- ordered Ge0.25Si0.75 (space group R3m): GW (G₀W₀@HSE06) calculated electronic band gap 1.28 eV
- ordered Cs0.5Rb0.5HI2 (space group I422): M11-L calculated electronic band gap 4.05 eV
- ScPd2Ag (space group P4/mmm), fixed ScPd2Cu cell: r²SCAN calculated electronic band gap 0.00 eV
- Ca2AgAlS4 (space group I-42m): TPSSh calculated electronic band gap 2.87 eV
- NbSi (space group Cmcm): PBEsol+DMFT calculated electronic band gap 0.00 eV
- Cu2ZnTiS2Se2 (space group Fmm2): r²SCANh calculated electronic band gap 1.24 eV
- NaBeAs (space group P4/nmm): SCAN calculated electronic band gap 1.74 eV
- Sr2GeO4 (space group Ama2), -3% biaxial strain in (010), no Poisson relaxation: HSE06 calculated electronic band gap 5.09 eV